We ran optB88-vdW//r2SCAN+rVV10 on the reaction OctSH → C8H17S* + H* (by S-H scission; OctSH = 1-octanethiol) on bare Ru(0001) (1.57 nm² cell) (remark: not checked against measurements) and found that its ΔE_rxn (separated reactants → adsorbed products, surface annealed) is -3.44 eV. When an O atom (bonded to 1 In and 2 Zn; to 1 In and 3 Zn without the defect; 3.75 Å from the defect) at an O vacancy holding one H (charge +1; as H on metal; the missing O was bonded to 1 Ga and 2 Zn; nearest metals Zn at 1.9 Å, Zn at 2.1 Å, Ga at 2.1 Å, Zn at 2.8 Å and In at 3.3 Å) in amorphous form of InGaZnO4 is calculated with LAK on r2SCAN geometries (remark: such values missed their lab check; a learned potential made the glass; includes a lasting rearrangement of the glass), the ¹⁷O quadrupolar coupling constant C_Q is 4.37 MHz. When interstitial Fe in monoclinic HfO2 (P21/c) (charge +3, 3 unpaired electrons, no free-carrier scattering, 1e20 defects/cm³, averaged over directions) is calculated with r2SCAN + T-matrix and Boltzmann transport (remark: this method missed its lab check on dopants that give free carriers; the defect's scattering is probably a little low; leaves out scattering by the defect's spin or reorientation; the host's anharmonic force constants fit less well than usual), the lattice thermal conductivity reduction at 300 K is 22 % and the 1/κ_defective − 1/κ_pristine at 300 K is 21 m K/kW. We ran RPBE on Cl at the Σ17(410)[001] STGB in fcc Cu (one segregated atom for every 0.79 nm² of boundary) (remark: only its sign in r2SCAN was checked against measurements) and found that its change in Griffith work of interfacial separation per solute atom (Rice-Wang, negative if embrittling), solute at the energetically preferred site on either fracture surface is -2.67 eV. We ran LAK on an O vacancy in a stack of monoclinic HfO2(010) between TiN(001) electrodes with 3.7 more O per nm² (2.0 Å from the electrode's outer plane at interface 2, at a site bonded to 2 Hf + 1 Ti, 9.4×10¹³ per cm²) (remark: one site in one model; the defect moves or rebonds away from this site; includes another atom's leaving its site) and found that its ΔN_Bader of the electrode due to the defect (positive for electrons gained) is 1.13. When gaseous GaCl(NH3) (name: amminechlorogallium) is calculated with PBE0-D3(BJ)//ωB97X-D3(BJ) (remark: not checked against measurements), the ionization energy without geometry relaxation is 8.65 eV and the adiabatic ionization energy is 8.01 eV. We ran CCSD(T)//ωB97X-D3(BJ) on gaseous GaMeBr2 (name: dibromo(methyl)gallium) and found that its ionization energy without geometry relaxation is 10.47 eV. We ran r²SCAN on the C-Hf pair (CSi–HfSi) in low quartz (silicon(IV) oxide) (charge 0, C1 symmetry, atom: the defect's C, with 4 O as neighbours) (remark: the structure may be metastable in r2SCAN) and found that its on-site force constant along the stiffest axis (all other atoms fixed) is 43.9 eV/Å², its on-site IFC (intermediate axis, other atoms fixed) is 39.2 eV/Å² and its self-force constant along the softest principal axis with the rest of the lattice frozen is 35.8 eV/Å². We ran r²SCAN on an In atom (bonded to 5 O; to 4 O without the defect; 3.06 Å from the defect) at interstitial H (charge +1; as a hydroxyl; nearest metals In at 2.6 Å, Ga at 2.6 Å, In at 2.8 Å, In at 3.1 Å and In at 3.1 Å) in amorphous In-Ga-Zn oxide (In:Ga:Zn = 3:2:1) (remark: such values missed their lab check, which had only other elements; a learned potential made the glass; includes a lasting rearrangement of the glass) and found that its ¹¹⁵In quadrupolar coupling constant C_Q is -240 MHz and its ηQ is 0.50. When gaseous TaF4(SMe) (name: tetrafluoro(methanethiolato)tantalum) is calculated with ωB97X-D3(BJ), the maximum F–Ta–S valence angle is 118 °. When a Hf atom (in ClHf; bonded to Cl, and to 3 O of the surface) of the adsorbed product of the step O-H* + (O)2HfCl2* → (O)3HfCl* + HCl (earlier: HfCl4 binds at O-H and loses Cl as HCl, then the grafted group loses Cl as HCl to another O-H) on hydroxylated α-Al2O3(0001), with 15.3 bridging OH per nm² (coverage 0.73 per nm²) is calculated with r2SCAN ΔSCF on r2SCAN+rVV10 geometries (remark: its lab check passed, but had no case like this; its calibration, in a metal, may not carry over; the product may have lower forms; less sure for a transition metal in a compound), the Hf 4f7/2 core ionization energy (relative to the vacuum level of the surface with no adsorbate, calibrated using one experimental peak) is 20.18 eV. When an ordered alloy with Ge on 1 of 32 Si sites in Si (Fd-3m) (neutral Si31Ge cell of symmetry I-43m, in tension along [111], other stresses relaxed) is calculated with RPBE, the tensile Cauchy stress σ at a strain of 15% is 17.7 GPa, the tensile Cauchy stress σ at a strain of 17.5% is 18.1 GPa, the tensile Cauchy stress σ at a strain of 20% is 18.0 GPa and the tensile Cauchy stress σ at a strain of 22.5% is 16.9 GPa. We ran rev-vdW-DF2 on the reaction Mo(PhEt)* + O* → Mo(cyclo[C(CHCH3)CHCHCHCHCH])* + OH* on Mo(110) (PhEt: ethylbenzene) and found that its C-H bond length in the transition state (breaking bond) is 1.66 Å, its H-O bond length in the transition state (forming bond) is 1.20 Å, its abs(ν_imag) at the TS, rigid slab is 1231 cm⁻¹, its total net Bader charge of the adsorbed species in the TS geometry is -1.95 e and its ZPE correction to Ea,fwd is -0.17 eV. When Al(CH3CH(CH2)CH3)I2* → AlI2* + CH3CH(CH2)CH3* on the Al-terminated γ-TiAl(110) surface is calculated with harmonic transition-state theory on r2SCAN+rVV10//rev-vdW-DF2 (remark: the same calculation in rev-vdW-DF2 missed its lab check on barriers; only an estimate, as no saddle converged; the slab's lower magnetic state isn't used), the log10 k_fwd (s⁻¹) at 200 °C is 9.8, the log10 k_fwd (s⁻¹) at 300 °C is 10.2, the log10 k_fwd (s⁻¹) at 400 °C is 10.5, the 300 °C reverse rate constant per site at unit coverages, log10(k/s⁻¹) is 11.1 and the log10 of the reactive sticking coefficient at 300 °C is 0.0. We ran r2SCAN + T-matrix and Boltzmann transport on Ge on In's site in zinc-blende InP (F-43m) (charge +1, no free-carrier scattering, 1e20 defects/cm³, 300 K, relaxation-time approximation) (remark: this method missed its lab check on dopants that give free carriers; the defect's scattering is probably a little low) and found that its 50% accumulation frequency of the lattice thermal conductivity is 1.3 THz and its phonon mean free path ℓ at which the normalised accumulated κ is 50% is 620 nm. We ran r2SCAN+rVV10//rev-vdW-DF2 on H loss from BH2N(C(CH3)(NCH3))(CH3)* to give BHN(C(CH3)(NCH3))(CH3)* + H* on the Co(0001) facet (remark: the same calculation in rev-vdW-DF2 missed its lab check) and found that its activation energy from the adsorbed reactant is 0.49 eV and its Ea,app (from the gas-phase reactant) is -2.24 eV. When the reaction AlCl2Br⁺(g) → AlClBr(g) + Cl⁺(g) is calculated with ωB97M-V//ωB97X-D3(BJ) (remark: not checked against measurements), the energy change on dissociation at 0 K is 7.11 eV. When the 91 O atoms in amorphous In-Ga-Zn oxide (In:Ga:Zn = 2:1:2) (defect-free, quenched sample 2) is calculated with r²SCAN (remark: not checked against measurements; a learned potential made the glass), the initial-state contribution to the oxygen 1s binding-energy shift, averaged over the 4 sites bonded to 1 gallium and 2 zinc atoms and referenced to the average of all oxygen sites is -0.28 eV, the initial-state contribution to the oxygen 1s binding-energy shift, averaged over the 5 sites bonded to 2 indium and 1 gallium atoms and referenced to the average of all oxygen sites is -0.19 eV, the average initial-state O 1s binding energy shift of the 13 atoms coordinated by 2 In, 1 Ga and 1 Zn relative to the overall O average is 0.11 eV, the initial-state contribution to the oxygen 1s binding-energy shift, averaged over the 12 sites bonded to 2 indium and 2 zinc atoms and referenced to the average of all oxygen sites is 0.02 eV, the initial-state ΔBE(O 1s), avg. of the 3 atoms bonded to 3 In vs. avg. of all O is -0.47 eV and the initial-state contribution to the oxygen 1s binding-energy shift, averaged over the 4 sites bonded to 3 indium and 1 gallium atoms and referenced to the average of all oxygen sites is 0.15 eV. When a layer of Cl adatoms on Si-terminated PtSi (011) (axes b < a < c) (surface cell area 1.58 nm²) is calculated with rev-vdW-DF2 (remark: the surface itself rearranges), the work function Φ at 10.1 nm⁻² is 5.77 eV and the average QTAIM (Bader) charge per adsorbate at 10.1 nm⁻² is -0.63 e. We ran r2SCAN on HSE06 geometries on the Si-vacancy pair (SiN–VN) in β-trisilicon tetranitride (charge -1, spin 1/2, on the N site with 3 Si at a mean 1.74 Å and the N site with 3 Si at a mean 1.74 Å, about C1 symmetry, nucleus: N with 3 Si at 1.71 to 1.76 Å, 1.76 Å from the atom with the most spin) (remark: this charge is never the stable one; in a test radical the isotropic part was over 25% off the all-electron value) and found that its ¹⁴N isotropic hyperfine coupling constant is 7.00 MHz and its ¹⁴N dipolar HFCC A_dip (A∥ = A_iso + 2A_dip) is 1.22 MHz. When a vacancy on C's site in 4H-SiC (P63mc) (4H polytype, quasi-cubic (k) C site, charge +2, no free-carrier scattering, 1e20 defects/cm³, averaged over directions) is calculated with PBEsol (partly with r2SCAN force constants) + T-matrix and Boltzmann transport (remark: the same calculation in r2SCAN missed its lab check on dopants that give free carriers; the defect's scattering is probably a little low; from a small supercell, whose images affect the defect strongly; a lower structure may have been missed; this charge state may not be the stable one), the κph at 300 K for a 20 nm phonon-boundary scattering length is 23.7 W/m·K, the κph at 300 K for a 100 nm phonon-boundary scattering length is 47.4 W/m·K and the κph at 300 K for a 1000 nm phonon-boundary scattering length is 81.1 W/m·K. We ran r2SCAN + defect scattering theory on a Cl substitutional on Al in AlRh (Pm-3m) (remark: not checked against measurements; may not be converged with the cell's size) and found that its residual resistivity increase per at.% of defects, dilute limit is 22.2 μΩ cm per at.%. We ran optB88-vdW//rev-vdW-DF2 on SiH2Br* → SiHBr* + H* on the Si-terminated NbSi2(10-12) surface (remark: the same calculation in rev-vdW-DF2 missed its lab check; further bonds break past the saddle) and found that its activation energy from the adsorbed reactant is 0.06 eV. When gaseous SiF2BrI⁻ (doublet, anion of: bromodifluoroiodosilane) is calculated with ωB97X-D3(BJ), the angle between the Si–F and Si–I bonds is 97 °. When a polar Pca2_1 Hf0.5Zr0.5O2(001) slab between the (110) faces of two molybdenum electrodes shorted together (8 cation planes thick, ordered alloy, bcc Mo strained to fit the film, abrupt single-domain model, polarization counted from cubic fluorite, with 1/2 O added and 1/2 H added for each outermost cation at its top interface, polarized away from the top interface) is calculated with r2SCAN+rVV10 (remark: the same calculation in HSE06 missed its lab check), the electron barrier Φe at the interface with negative bound polarization charge is 1.82 eV, the conduction-band offset from the electrode Fermi level (P toward the interface) is 1.42 eV, the hole barrier height for polarization directed away from the interface is 2.78 eV and the hole barrier height for polarization directed toward the interface is 3.18 eV. When a Ga atom (bonded to 5 O; 3.34 Å from the defect) at interstitial H (charge -1; as H on metal; nearest metals In at 1.8 Å, In at 2.1 Å, Ga at 3.3 Å, Zn at 3.4 Å and In at 3.6 Å) in amorphous mixed oxide of indium, gallium and zinc in the atomic proportions 2:2:1 is calculated with LAK on r2SCAN geometries (remark: such values missed their lab check; a learned potential made the glass; usually not the lowest form at this charge), the ⁷¹Ga QCC (C_Q) is -16.0 MHz. We ran HSE on monoclinic (P21/c) HfO2 with C on 6.25% of the cation sites (stress-free, one quasi-random Hf30C2O64 cell) (remark: not checked against measurements) and found that its min(apc, bpc, cpc) is 5.147 Å, its second-longest pseudocubic lattice parameter is 5.155 Å and its maximum pseudocubic lattice parameter is 5.309 Å. When the gas-phase reaction InH2(NiPr2) → InH + HNiPr2 is calculated with PBE0-D3(BJ), the imaginary frequency of the transition state (absolute value) is 1242 cm⁻¹, the breaking In-H bond length in the transition state is 1.764 Å, the breaking In-N bond length in the transition state is 2.266 Å and the forming N-H bond length in the transition state is 1.707 Å. We ran r2SCAN+rVV10 on the reaction NH3(g) → NH2* + H* (dissociative adsorption; NH2 goes to the Ga rest atom and H to the Ga adatom) at an adatom and the nearest rest atom (bare Ga and bare Ga) on clean GaN(0001)-(2×2) with Ga adatoms (1.05 nm² surface cell) (remark: not checked against measurements) and found that its adsorption energy before reaction (negative if bound) is -1.85 eV and its reaction energy relative to the separated reactants is -1.38 eV. When the gas-phase dissociative ionization e⁻ + CoCp(CO)(NH3) → CoCp(NH3)⁺ + CO + 2 e⁻ is calculated with PBE0-D3(BJ)//ωB97X-D3(BJ) (remark: not checked against measurements; a ground state's spin is unsure), the thermochemical reaction threshold ΔE(0 K) is 6.97 eV. When HfIr3 (Pm-3m) (single-crystalline, (111) top surface, I ∥ [10-1], specularity parameter p = 0 at all surfaces) is calculated with r2SCAN + a Boltzmann size-effect model (remark: not checked against measurements; its bulk resistivity comes from a calculation that missed its lab check), the 295 K resistivity of a square nanowire, 5 nm × 5 nm cross-section is 27.9 micro-ohm cm, the 295 K resistivity of a square nanowire, 10 nm × 10 nm cross-section is 19.3 micro-ohm cm and the 295 K resistivity of a square nanowire, 20 nm × 20 nm cross-section is 14.9 micro-ohm cm. When an adatom of Ni on free-standing monolayer 2H-MoSe2 is calculated with HSE (remark: such sites, shapes and spins missed their lab check), the total magnetic moment (spin only) in charge state +1 is 1 μB, the d(Ni–Se) to the nearest neighbour at q = +1 is 2.34 Å, the vertical height of Ni above the outermost atomic layer of the monolayer, charge state +1 is 1.26 Å, the atomic charge of Ni by Bader partitioning, total charge +1 is 0.52 e, the total magnetic moment (spin only) in charge state 0 is 0.0 μB and the d(Ni–Se) to the nearest neighbour at q = 0 is 2.22 Å.